Simulation summary

| Compound | Symmetry | Case | Theory | Remark | Result |
|---|---|---|---|---|---|
| IGZO | No. 10 | zinc-site aluminum neighboring a native oxygen interstitial, Ga and Zn ordered in rows, charge +1, on the O site with 2 Ga at 1.89 to 1.90 Å and 2 Zn at 1.99 to 2.34 Å, atom: O with 1 O at 1.46 Å, 1 Ga at 1.87 Å and 1 Al at 1.91 Å, part of the defect | PBEsol ΔSCF on r2SCAN geometries | such values missed their lab check | O 1s core-level binding energy shift relative to the average over O sites in the perfect crystal 2.69 eV |
| orthorhombic Hf0.5Zr0.5O2(100) on amorphous SiO2 | - | O atom (bonded to 2 Zr at 2.02 to 2.11 Å and 1 Hf at 2.13 Å; 3.2 Å from the defect's centre; 1.9 Å into the orthorhombic Hf0.5Zr0.5O2 from the interface) at an O vacancy (charge -2; 0.3 Å into the orthorhombic Hf0.5Zr0.5O2 from the interface) in a stack | r2SCAN ΔSCF on HSE06 geometries | atoms' shifts narrowly missed their lab check; one small model of the interface; the alloy is an ordered stand-in | core-level O 1s binding-energy shift (relative to the mean line inside the orthorhombic Hf0.5Zr0.5O2 without the defect) -0.60 eV |
| α-quartz silica | - | silicon-site carbon neighboring an oxygen vacancy, charge +2, atom: O with 1 C at 1.29 Å and 1 Si at 1.73 Å, 1.3 Å from the defect | HSE06 ΔSCF on r2SCAN geometries | such values missed their lab check; an unsure alignment | EB(O 1s) − EB(O 1s, perfect crystal) 3.68 eV |
| hydroxylated monoclinic HfO2(001), with 7.6 bridging OH per nm² | - | O atom (in C5H7O2; bonded to C, and to Hf of the surface) of reacted acetylacetone (enol) (split into C5H7O2 (on Hf) and H (on O)), coverage 0.95 per nm² | PBEsol ΔSCF on r2SCAN+rVV10 geometries | not checked against measurements; other products may be lower | O 1s binding energy shift relative to O bonded to C in gas-phase acetylacetone -0.86 eV |
| amorphous multicomponent oxide with In, Ga and Zn cations in a mole ratio of 1:2:1 | - | hydroxyl's O at an O vacancy holding two H (charge +2) | HSE06 ΔSCF on r2SCAN geometries | a learned potential made the glass; without the cell's charged background, about 0.2 eV higher per unit of positive charge; some sites include a lasting rearrangement of the glass | average O 1s binding energy shift of 4 sites with respect to the O average in the defect-free film 1.40 eV; O 1s BE shift vs. the defect-free film's O mean (lowest of 4 sites) 0.85 eV; Eb(O 1s, highest of 4 sites) − Eb(O 1s, defect-free film mean) 2.10 eV |
| amorphous In-Zn-O with In:Zn = 1:5 | - | O atom (neighbours Zn at 1.94 Å (which has 3 O), Zn at 2.00 Å (4 O), Zn at 2.00 Å (4 O), Zn at 2.09 Å (4 O); 2.35 Å from the defect) at an O vacancy (charge +2; the missing O was bonded to 4 Zn; nearest metals Zn at 2.0 Å, Zn at 2.4 Å, Zn at 2.4 Å, Zn at 2.5 Å and Zn at 3.2 Å) | LAK ΔSCF on r2SCAN geometries | not checked against measurements; a learned potential made the glass; includes a lasting rearrangement of the glass; without the cell's charged background, about 0.2 eV higher per unit of positive charge | ΔBE(O 1s) relative to the O mean in the defect-free film 0.47 eV |
| a-La2O3/a-SiO2 stack | - | O atom (bonded to 4 La at 2.31 to 2.96 Å; 5.3 Å into the amorphous La2O3 from the interface) in a stack | HSE06 ΔSCF | atoms' shifts narrowly missed their lab check; one small model of the interface | O 1s core-electron binding energy shift (ΔCEBE), with the a-La2O3 interior average set to zero -0.16 eV |
| Ru(0001), with a quarter layer of O in hcp hollows (2×2) | - | O atom (bonded to C, and to Ru of the surface; one of 2 alike) of intact adsorbed CoCp(CO)2, coverage 0.99 per nm² | r2SCAN ΔSCF on r2SCAN+rVV10 geometries | not checked against measurements | core-level O 1s binding-energy shift (relative to O bonded to C in gaseous CoCp(CO)2, after adding the adsorbate-free surface's work function) -2.82 eV; initial-state part of the O 1s shift (relative to O bonded to C in gaseous CoCp(CO)2, after adding the adsorbate-free surface's work function) 0.31 eV; final-state (screening) part of the O 1s shift (relative to O bonded to C in gaseous CoCp(CO)2, after adding the adsorbate-free surface's work function) -3.13 eV |
| HfO2 with an interfacial layer of SiO2 on Si0.75Ge0.25(001) strained to match silicon | - | O atom (bonded to 2 Si at 1.61 to 1.69 Å with an angle of 157°; 1.7 Å from the defect's centre; 0.1 Å into the amorphous SiO2 from the Si0.75Ge0.25/SiO2 interface at the channel's lower face) at a Si dangling bond (backed by two Ge and one O) (charge -1; at the Si0.75Ge0.25/SiO2 interface at the channel's lower face) in a stack | HSE06 ΔSCF | atoms' shifts narrowly missed their lab check; one small model of the interface; the alloy is an ordered stand-in | O 1s core-level shift (CLS) referenced to the mean binding energy within the a-SiO2 on the channel's upper side in the absence of the defect -2.23 eV |
| (2×1)-reconstructed Si(100) surface with each dimer atom capped by one H | - | O atom (in C4H9O; bonded to C, and to Si of the surface) of reacted butanal (turned into C4H9O (with H from the slab, on Si)), coverage 0.85 per nm² | PBEsol ΔSCF on r2SCAN+rVV10 geometries | not checked against measurements; other products may be lower | core-level O 1s binding-energy shift (relative to O bonded to C in gaseous butanal) -2.05 eV |
| amorphous Ga-Zn oxide (Ga:Zn = 5:1) | - | O atom (neighbours Ga at 1.85 Å (which has 4 O), Ga at 1.87 Å (5 O), Zn at 2.08 Å (4 O)), defect-free, quenched sample 2 | LAK ΔSCF on r2SCAN geometries | not checked against measurements; a learned potential made the glass | ΔBE(O 1s) relative to the O mean in the defect-free film -0.06 eV |
| a-Al2O3 on monolayer MoS2 | - | O atom (bonded to 1 H at 0.96 Å and 2 Al at 1.80 to 1.86 Å; 1.7 Å into the amorphous Al2O3 from the interface) in a stack | r2SCAN ΔSCF on HSE06+D3(BJ) geometries | atoms' shifts narrowly missed their lab check; one small model of the interface | O 1s core-electron binding energy shift (ΔCEBE), with the a-Al2O3 interior average set to zero 1.84 eV |
| amorphous multicomponent oxide with In, Ga and Zn cations in a mole ratio of 1:1:2 | - | O atom (neighbours Ga at 1.86 Å (which has 4 O), Zn at 2.06 Å (4 O), In at 2.12 Å (6 O), In at 2.23 Å (6 O)), defect-free, quenched sample 5 | r2SCAN ΔSCF | not checked against measurements; a learned potential made the glass | ΔBE(O 1s) relative to the O mean in the defect-free film 0.44 eV |
| AlN(10-10) (clean surface) | - | O atom (in ClMoO2; bonded to Mo, and to Al of the surface) of the adsorbed product of the step MoO2Cl2 → MoO2Cl* + Cl*, coverage 1.08 per nm² | r2SCAN ΔSCF on r2SCAN+rVV10 geometries | not checked against measurements; the product may have lower forms | O 1s XPS chemical shift referenced to the O atom bonded to Mo in the free MoO2Cl2 molecule -2.71 eV; initial-state component of the O 1s binding energy shift with respect to O bound to Mo in gaseous MoO2Cl2 -1.56 eV; O 1s core-level shift minus its initial-state part, relative to O bonded to Mo in gas-phase MoO2Cl2 -1.15 eV |
| RuAl(110) (clean surface) | - | O atom (bonded to 2 H, and to Ru of the surface) of intact adsorbed H2O, coverage 1.00 per nm² | r2SCAN ΔSCF on r2SCAN+rVV10 geometries | not checked against measurements | O 1s chemical shift from oxygen bonded to 2 H in the free H2O molecule, vacuum-referenced by adding the adsorbate-free surface's work function -1.58 eV; initial-state O 1s CLS vs O bonded to 2 H in H2O(g), after adding Φ of the adsorbate-free surface 2.15 eV; screening contribution to the O 1s binding energy shift with respect to O bound to 2 H in gaseous H2O, with the work function of the adsorbate-free surface added -3.73 eV |
| amorphous Ga-Zn oxide (Ga:Zn = 2:1) | - | O atom (neighbours Ga at 1.87 Å (which has 5 O), Ga at 1.92 Å (3 O), Zn at 1.93 Å (4 O); 3.07 Å from the defect) at an O vacancy (charge 0; the missing O was bonded to 3 Ga; nearest metals Ga at 1.6 Å, Ga at 1.7 Å, Ga at 2.4 Å, Ga at 2.8 Å and Zn at 3.1 Å) | r2SCAN ΔSCF | not checked against measurements; a learned potential made the glass; includes a lasting rearrangement of the glass | ΔBE(O 1s) relative to the O mean in the defect-free film -1.14 eV |
| amorphous In-Zn oxide (In:Zn = 5:1) | - | O atom (neighbours In at 2.03 Å (which has 5 O), In at 2.03 Å (3 O), In at 2.12 Å (5 O); 2.92 Å from the defect) at an O vacancy holding one H (charge +1; as H on metal; the missing O was bonded to 1 In and 2 Zn; nearest metals In at 1.8 Å, Zn at 2.1 Å, Zn at 2.7 Å, In at 3.6 Å and In at 3.6 Å) | HSE06 ΔSCF on r2SCAN geometries | not checked against measurements; a learned potential made the glass; without the cell's charged background, about 0.2 eV higher per unit of positive charge | ΔBE(O 1s) relative to the O mean in the defect-free film 0.55 eV |
| wurtzite zinc oxide | No. 186 | zinc-site sodium neighboring interstitial hydrogen, charge 0, atom: O with 3 Zn at 1.92 Å and 1 Na at 2.18 Å, 2.2 Å from the defect | r2SCAN ΔSCF | such values missed their lab check | EB(O 1s) − EB(O 1s, perfect crystal) -0.69 eV; O 1s initial-state CLS vs. defect-free bulk -0.83 eV; final-state relaxation contribution to the O 1s BE shift from the perfect-lattice value 0.14 eV |
| sapphire (alumina) | - | oxygen-site chlorine neighboring an oxygen vacancy, charge +1, atom: O with 3 Al at 1.80 to 1.90 Å, 2.7 Å from the defect | HSE06 ΔSCF on r2SCAN geometries | such values missed their lab check | EB(O 1s) − EB(O 1s, perfect crystal) -0.35 eV |
| a-HfO2/a-InGaZnO4 stack | - | O atom (bonded to 1 H at 0.97 Å, 1 Zn at 2.03 Å and 2 In at 2.12 to 2.33 Å; bonded to the added H; 5.4 Å into the amorphous InGaZnO4 from the interface) at Al on Ga's site with added H (charge +1; 6.1 Å into the amorphous InGaZnO4 from the interface) in a stack | HSE06 ΔSCF | atoms' shifts narrowly missed their lab check; one small model of the interface | EB(O 1s, with defect) − EB(O 1s, same atom without defect) 2.67 eV |
| amorphous SiO2 on (-201) β-Ga2O3 | - | mean line of the regular O atoms inside the amorphous SiO2 in a stack | r2SCAN ΔSCF on HSE06 geometries | one small model of the interface; includes this model's interface dipole | EB(O 1s) − mean EB(O 1s, β-Ga2O3 interior) 1.46 eV |
| amorphous Al2O3 between Mo(110) electrodes with 6.2 more O per nm² | - | O atom (bonded to 2 Al at 1.86 to 1.91 Å and 2 Mo at 2.10 to 2.37 Å; 1.7 Å into the amorphous Al2O3 from the electrode's outer plane) in a stack | LAK ΔSCF on r2SCAN geometries | atoms' shifts narrowly missed their lab check; one small model of the interface; the stack has a lower, rebuilt form; the shift's zero is unsure by a few tenths of an eV | EB − ⟨EB⟩ for O 1s (average taken in amorphous Al2O3, 3–5.5 Å from the metal) -1.30 eV |
| ordered Hf0.5Zr0.5O2 | No. 7 | zirconium vacancy neighboring interstitial hydrogen, polar orthorhombic phase, Hf and Zr in alternate (001) planes, charge -3, atom: O with 2 Hf at 2.06 to 2.09 Å and 1 Zr at 2.13 Å, 2.3 Å from the defect | HSE06 ΔSCF on r2SCAN geometries | such values missed their lab check | O 1s BE shift referenced to the same crystallographic site in the pristine host -1.28 eV; O 1s core-level binding energy shift relative to the average over O sites in the perfect crystal -1.03 eV |
| amorphous In-Ga oxide (In:Ga = 1:2) | - | O atom (neighbours Ga at 1.97 Å (which has 5 O), In at 2.15 Å (5 O), Ga at 2.15 Å (6 O), In at 2.28 Å (6 O)), defect-free, quenched sample 1 | LAK ΔSCF on r2SCAN geometries | not checked against measurements; a learned potential made the glass | ΔBE(O 1s) relative to the O mean in the defect-free film -0.06 eV |
| amorphous In-Ga-Zn oxide (In:Ga:Zn = 4:1:1) | - | O atom (neighbours Ga at 1.82 Å (which has 4 O), Ga at 1.87 Å (4 O), Zn at 2.05 Å (4 O); 3.23 Å from the defect) at an O vacancy holding one H (charge +1; as H on metal; the missing O was bonded to 1 In and 2 Ga; nearest metals Ga at 1.8 Å, In at 2.3 Å, Ga at 2.7 Å, In at 3.6 Å and In at 3.6 Å) | HSE06 ΔSCF on r2SCAN geometries | not checked against measurements; a learned potential made the glass; without the cell's charged background, about 0.2 eV higher per unit of positive charge | ΔBE(O 1s) relative to the O mean in the defect-free film 0.81 eV |
| amorphous multicomponent oxide with In, Ga and Zn cations in a mole ratio of 2:1:1 | - | O atom (neighbours Ga at 1.90 Å (which has 6 O), Zn at 2.02 Å (4 O), In at 2.12 Å (5 O), In at 2.29 Å (6 O)), defect-free, quenched sample 3 | LAK ΔSCF on r2SCAN geometries | not checked against measurements; a learned potential made the glass | ΔBE(O 1s) relative to the O mean in the defect-free film 0.15 eV |
| β-gallium oxide | No. 12 | gallium-site sodium, charge -2, on the Ga site with 6 O at 1.94 to 2.07 Å, atom: O with 2 Ga at 1.78 Å and 1 Na at 2.11 Å, 2.1 Å from the defect | PBEsol ΔSCF on r2SCAN geometries | such values missed their lab check | O 1s BE shift referenced to the same crystallographic site in the pristine host -1.64 eV; O 1s core-level binding energy shift relative to the average over O sites in the perfect crystal -1.53 eV |
| Al-doped HfO2/SiO2 on Si(001) | - | O atom (bonded to 1 Si at 1.63 Å, 1 Al at 1.82 Å and 1 Hf at 2.23 Å; 0.2 Å into the amorphous HfO2 from the SiO2/HfO2 interface nearest the channel's lower face) in a stack | r2SCAN ΔSCF on HSE06 geometries | atoms' shifts narrowly missed their lab check; one small model of the interface; includes this model's interface dipole | O 1s binding energy shift with respect to the average peak position within the amorphous SiO2 on the upper surface of the channel 0.47 eV |
| amorphous multicomponent oxide with In, Ga and Zn cations in a mole ratio of 1:3:6 | - | O atom (neighbours Ga at 1.85 Å (which has 4 O), Zn at 2.00 Å (4 O), Zn at 2.03 Å (3 O), In at 2.32 Å (5 O); 2.37 Å from the defect) at an O vacancy holding one H (charge -1; as H on metal; the missing O was bonded to 2 Ga and 2 Zn; nearest metals Ga at 1.8 Å, Ga at 2.2 Å, Zn at 2.4 Å, Zn at 2.6 Å and Zn at 2.9 Å) | r2SCAN ΔSCF | not checked against measurements; a learned potential made the glass; metals trap two of the electrons, and in HSE06 such forms are almost never as stable as charge +1; without the cell's charged background, about 0.2 eV higher per unit of positive charge | ΔBE(O 1s) relative to the O mean in the defect-free film -0.06 eV |
| amorphous In-Zn-O with In:Zn = 1:1 | - | O atom (neighbours Zn at 1.93 Å (which has 4 O), Zn at 1.99 Å (4 O), In at 2.10 Å (6 O), In at 2.24 Å (6 O)), defect-free, quenched sample 4 | LAK ΔSCF on r2SCAN geometries | not checked against measurements; a learned potential made the glass | ΔBE(O 1s) relative to the O mean in the defect-free film 0.46 eV |
| clean Cu(111) | - | O atom (bonded to H and S) of intact adsorbed MeSO3H, coverage 1.14 per nm² | PBEsol ΔSCF on r2SCAN+rVV10 geometries | not checked against measurements | core-level O 1s binding-energy shift (relative to O bonded to H and S in gaseous MeSO3H, after adding the adsorbate-free surface's work function) -2.21 eV |
| SiO2 film on the Si(111) substrate in model 2 | - | O atom (bonded to 2 Si at 1.61 to 1.62 Å with an angle of 130°; 4.9 Å into the amorphous SiO2 from the interface) in a stack | PBEsol ΔSCF on HSE06 geometries | atoms' shifts narrowly missed their lab check; one small model of the interface | O 1s core-electron binding energy shift (ΔCEBE), with the a-SiO2 interior average set to zero -0.19 eV; initial-state (IS) term of the O 1s core-level shift (CLS) with the mean line inside the amorphous SiO2 taken as zero -0.15 eV; final-state screening component of the O 1s XPS shift from the mean line in the bulk-like region of the amorphous SiO2 -0.04 eV |